Simulation summary

formula & space group & system & functional & remark & result \\
\hline
amorphous InGaZnO4 of low density (5.24 g/cm³) & - & Ga atom (with a share of the trapped electrons; neighbours O at 1.85, 1.96 and 2.06 Å; nearest metal Zn at 2.41 Å; 1.71 Å from the defect) at an O vacancy (charge 0; the missing O was bonded to 2 Ga and 1 Zn; nearest metals Ga at 1.7 Å, Ga at 1.8 Å, Zn at 1.9 Å, Zn at 2.9 Å and Zn at 3.6 Å) & r2SCAN & such values missed their lab check; a learned potential made the glass & C_Q(⁷¹Ga) -33.3 MHz; quadrupolar asymmetry 0.58 \\
N₂/α-quartz SiO₂(0001), geminal silanol density 9.7 nm⁻² & - & associative (non-dissociative) adsorption at 0.70 nm⁻² & r2SCAN+rVV10 & - & minimum non-bonding separation of adsorbate N from surface Si 3.53 Å; maximum change in N–N bond length upon adsorption 0.000 Å \\
Si(100)-(2×1), with one H on each dimer atom & - & etch step (*Si)2(*SiH)SiH + H(g) → (*Si)2SiH2 + *SiH• (H• breaking the Si-Si dimer bond), 1.18 nm² cell & r2SCAN+rVV10 & - & d(Si–H) of the new bond in the product 1.50 Å \\
atomic O adsorbed on GaAs(100)-(2×2), ending in As dimers with one H each & - & coverage 0.78 per nm², reacted: OH (with H from the surface, on As) & ωB97M-V//r2SCAN+rVV10 & not checked against measurements; other products may be lower & E_ads for reactive adsorption from the gas phase (negative if exothermic) -4.85 eV \\
amorphous mixed oxide of indium, gallium and zinc in the atomic proportions 3:1:2 & - & O atom (bonded to 2 In and 1 Ga; 2.82 Å from the defect) at an O vacancy holding two H (charge +2; as one H on metal and a hydroxyl; the missing O was bonded to 4 In; nearest metals In at 2.0 Å, In at 2.2 Å, In at 2.3 Å, In at 2.5 Å and Ga at 3.5 Å) & LAK on r2SCAN geometries & such values missed their lab check; a learned potential made the glass; includes a lasting rearrangement of the glass; the sign means little, as η is near 1 & electric quadrupole coupling constant C_Q of the O-17 nucleus 3.47 MHz \\
TiCl₄/α-Al₂O₃(0001), hydroxylated (terminal OH: 5.1 nm⁻², bridging OH: 5.1 nm⁻²) & - & associative (non-dissociative) adsorption at 0.73 nm⁻² & r2SCAN+rVV10 & - & surface deformation energy 1.95 eV; adsorbate distortion energy 1.77 eV; adsorbate-slab interaction energy, excluding deformation energies -4.81 eV; non-local dispersion part of the adsorption energy -0.42 eV; ΔZPE of adsorption 0.03 eV; highest harmonic ν̃ of the adsorbate 641 cm⁻¹ \\
Al(CH₃) adlayer on the Al/Ir-terminated IrAl(110) surface & - & 1.02 nm² of surface per periodic cell & rev-vdW-DF2 & not checked against measurements; at best metastable in rev-vdW-DF2; a forced packing, past saturation & average formation energy per adsorbate with respect to solid Al, CH₄ gas and H₂ gas, 11.7 adsorbates/nm² 0.21 eV \\
clean m-HfO₂(001) & - & surface Hf atom (bonded to 6 O, and to Cl of the adsorbate; 1.0 Å below the adsorbate-free surface's top heavy atom) beside reacted MoO2Cl2 (split into ClMoO2 (on Hf and O) and Cl (on Hf)), surface concentration Γ = 0.95 nm⁻² & r2SCAN on r2SCAN+rVV10 geometries & the surface is metastable, as it has a lower form; other products may be lower & initial-state Bader charge of Hf (no core hole) 2.61 e; Q_Bader of Hf (final state, incl. core-hole charge) 2.74 e \\
dissociative ionization of gas-phase FeOF₂ by electron impact to give FeOF⁺ + F + 2e⁻ & - & - & PBE0-D3(BJ)//ωB97X-D3(BJ) & not checked against measurements; a ground state's spin is unsure & thermodynamic threshold energy at 0 K 14.17 eV \\
bare Mo(110) & - & O atom (in C10H14CuO4; bonded to C, and to 2 Mo of the surface; O-C 1.32 Å, O-surface Mo 2.17 to 2.22 Å) of the adsorbed product of the step Cu(acac)2 → Cu(acac)* + acac*, coverage 0.89 per nm² & PBEsol ΔSCF on r2SCAN+rVV10 geometries & its lab check passed, but had no case like this; the product may have lower forms & binding energy Eb of the oxygen 1s level with respect to the Fermi energy after calibration to one experimental line 532.34 eV \\
Cu & Fm3̄m & surface step with line direction [010] on the (100) plane, vicinal model: unreconstructed (401), single-height steps, terrace width = 7.1 Å & r2SCAN+rVV10 on rescaled PBEsol geometries & this method missed its lab check & ledge formation energy per edge repeat unit 327 meV; E_step per unit length 91.6 meV/Å \\
L12 Al₃Sc & - & Cu_Sc center & r2SCAN & not checked against measurements & relaxation volume -4.1 Å^3; minimum dE_f/dε over defect orientations for biaxial tensile strain in the (001) plane 32 meV/%; maximum dE_f/dε over defect orientations for biaxial tensile strain in the (001) plane 52 meV/%; strain derivative of the defect formation energy for uniaxial stress along [100] (tensile strain positive), minimum over defect orientations 5 meV/%; strain sensitivity of the defect formation energy under [100] uniaxial tensile stress, signed maximum over orientations 21 meV/% \\
bixbyite In₂O₃ & Ia3̄ & S_O center, charge 0, atom: O with 4 In at 2.15 to 2.23 Å, 2.9 Å from the defect & r2SCAN ΔSCF & such values missed their lab check & O 1s core-level binding energy shift from the defect-free crystal -0.23 eV; initial-state component of the oxygen 1s XPS chemical shift, referenced to the defect-free host -0.17 eV; final-state contribution to the O 1s core-level shift relative to the perfect crystal -0.06 eV \\
oxygen vacancy near the Si₄O₅N₂/Si(001) interface & - & 0.8 Å into the amorphous Si4O5N2 from interface 1, total charge 0, reaction: among the atoms of Si-Si + H2, a step that breaks H-H and forms Si-H and Si-H & r2SCAN & one path at one site in one model; not checked against measurements & EIS relative to neutral site + H₂(g) 0.39 eV; ΔEFS vs. neutral site + H₂(g) -1.68 eV \\
SiH3SiHSiH3 adsorbed on Si-terminated TaSi2(10-12) & - & - & rev-vdW-DF2 & this method missed its lab check; an adsorbate has partly split; some starts fell apart, so it may be short-lived & formation energy w.r.t. SiH₄(g) + H₂(g) -1.43 eV \\
bare Cu2O(111) & - & top Cu atom (originally bonded to 1 O) carrying 1 HCOO (the surface has 1 H on its O atoms), 1.24 nm² cell & r2SCAN+rVV10 & - & Cu Bader charge 0.60 e; combined Bader charge of the ligands -0.68 e; outward displacement of the Cu atom 0.44 Å; shortest copper–surface bond length 1.85 Å; number of surface bonds retained by the Cu atom 1 \\
reaction Ru(cymene)(tmm)(g) + 2 CH3OH(g) → Ru(s) + 7 C2H4(g) + 2 CO(g) & - & cymene: p-cymene, tmm: trimethylenemethane & ωB97M(2) with measured sublimation enthalpies & the same calculation in ωB97M-V missed its lab check & ΔH_rxn(298 K) 4.67 eV \\
Si0.5Ge0.5(100)-(2×1), with one F on each dimer atom & - & etch step (*Si)2GeF2 + F(g) → (*Si)GeF3 + *Si• (F• breaking the Ge-Si back bond, from the Ge side; once the site has reacted with 1 F2), at a site where one Ge atom starts bonded to F at 1.72, F at 1.77, Si at 2.39, Si at 2.40 Å, 1.22 nm² cell & RPBE//r2SCAN+rVV10 & r2SCAN+rVV10 missed its lab check on barriers; a barrierless path may exist; a lower path may exist; one random arrangement of the alloy; semilocal DFT tends to lower or remove radicals' barriers; the etchant has already bound at the start; the path was followed in a higher electronic state; the saddle may be that of another motion & transition-state energy vs. reactants at infinite separation -2.33 eV \\
bare TiN(100) & - & reaction C6H6N* + H2 → aniline + H* at a full inhibitor layer of aniline (bound by aniline → C6H6N* + ½ H2; 4.5 per nm²), 1.78 nm² cell, gas at 10 Pa & transition-state theory on rev-vdW-DF2//r2SCAN+rVV10 & r2SCAN+rVV10 missed its lab check on layers' densities and losses & Arrhenius activation energy of the reaction from the adsorbed state at 250 °C 0.43 eV; log10 k_fwd (k_fwd in s⁻¹, adsorbed reactant) at 250 °C 7.6; log10(k_rev/s⁻¹) at 250 °C 11.6; −kB d ln k_des/d(1/T) of the gaseous product at 250 °C 1.45 eV; log10 of the desorption rate constant of the gaseous product in s⁻¹ at 250 °C 4.7; log10 of the reactive sticking probability at 250 °C -13.1 \\
polar o-phase ZrO₂ (Pca2_1) doped with Y on 6.25% of cation sites, with 1.56% of the O sites vacant for charge compensation and a further 1.56% vacant uncompensated & - & zero stress, one Zr₃₀Y₂O₆₂ special quasirandom structure (SQS) & PBEsol & not checked against measurements & bulk modulus K (VRH) 200 GPa; G_VRH 91 GPa \\
bare NiSi (010) substrate (Pnma axes, b < a, c) & - & C atom (bonded to 3 C) of intact adsorbed Pt(MeCp)Me3, surface concentration Γ = 0.89 nm⁻² & r2SCAN ΔSCF on r2SCAN+rVV10 geometries & its lab check passed, but had no case like this; the thin slab distorts; the surface is metastable, as it has a lower form; partly dissociated, with a bond stretched by over 18%; at best metastable, as a reacted form is lower & binding energy Eb of the carbon 1s level with respect to the Fermi energy after calibration to one experimental line 284.44 eV \\
dissociative ionization of gas-phase GeBrI₂ by electron impact to give GeBrI⁺ + I + 2e⁻ & - & - & PBE0-D3(BJ)//ωB97X-D3(BJ) & not checked against measurements & thermodynamic threshold energy at 0 K 10.29 eV \\
the gas-phase silylation WH2Cp2 + SiH2Cl2 → WH(SiHCl2)Cp2 + H2 & - & - & ωB97M-V//ωB97X-D3(BJ) & not checked against measurements & enthalpy of reaction at 298 K -63.6 kJ/mol; ΔGr at 1 bar and 100 °C -45.3 kJ/mol; ΔGr at 1 bar and 200 °C -40.2 kJ/mol; ΔGr at 1 bar and 300 °C -35.3 kJ/mol; ΔGr at 1 bar and 400 °C -30.5 kJ/mol \\
NiAs-type PtBi & P63/mmc & (0001) top surface, current along [11-20], single crystal with fully diffuse surfaces & r2SCAN + a Boltzmann size-effect model & not checked against measurements; its bulk resistivity comes from a calculation that missed its lab check & resistivity of a 5 nm wide square wire at 295 K 29.4 μΩ·cm; resistivity of a 10 nm wide square wire at 295 K 19.5 μΩ·cm; resistivity of a 20 nm wide square wire at 295 K 14.7 μΩ·cm \\